Calculated properties

an O vacancy near the interface of SiO2 on Si-strained Si0.75Ge0.25(110) (0.6 Å from interface 2 in a-SiO2, coordinated by 2 Si) was studied in TASK (remark: one site in one model; one charge is only metastable; not converged with the cell's size; the same calculation in HSE06 missed its lab check), where its transition level above valence band of Si0.75Ge0.25 (+2/+1) equals -0.46 eV and its transition level above valence band of Si0.75Ge0.25 (+2/0) equals -1.75 eV. a near-interface Si vacancy in a pseudomorphic Si0.75Ge0.25/Si(001) heterostructure (4.8-Å depth into Si0.75Ge0.25 relative to interface 1, bonded to 4 Si atoms) was studied in HISS (remark: one site in one model; one charge is only metastable; the defect moves or rebonds away from this site; the same calculation in HSE06 missed its lab check), where its transition level above valence band of Si0.75Ge0.25 (+2/+1) equals -0.09 eV.